TaHfN₂ (space group I4₁/amd) by SevenNet-0 (machine-learned potential) -> atomic volume 11 Å3/atom